Calculations on a substrate-free ZrO2 film 5 cation layers thick, cut parallel to the (101) plane of the tetragonal P42/nmc crystal (Miller indices referred to a 3.6 × 3.6 × 5.2 Å cell, 1 HCl adsorbed per 45 Å² surface cell on each side) with r2SCAN+rVV10 (remark: not checked against measurements) yield a percent change in the distance between cation planes 1 and 2 with respect to the bulk (counting inward from each surface and averaging the two) of -0.1 % and a percent change in the distance between cation planes 2 and 3 with respect to the bulk (counting inward from each surface and averaging the two) of 0.1 %.